Q: What does ωB97M-V//ωB97X-D3(BJ) give for gaseous Mo(EtCp)2 (remark: the singlet is spin-contaminated, so the true gap may be twice this)?
A: The ΔEST (singlet minus triplet) is 29.4 kJ mol⁻¹.

Q: What does r2SCAN-D4//ωB97X-D3(BJ) give for gaseous Mo(SiCl2I)I3 (remark: the singlet is spin-contaminated, so the true gap may be twice this)?
A: The ΔEST (singlet minus triplet) is 41.7 kJ mol⁻¹.

Q: What does PBE0-D3(BJ)//ωB97X-D3(BJ) give for gaseous Mo(SiBrF2)Br3 (remark: the singlet is spin-contaminated, so the true gap may be twice this)?
A: The ΔEST (singlet minus triplet) is 33.8 kJ mol⁻¹.